Simulation summary

crystal; case; functional; minimum surface energy among terminations of the (111) plane [J m-2]
spinel nickel orthogermanate; face: (1 1 1); r²SCAN; 1.88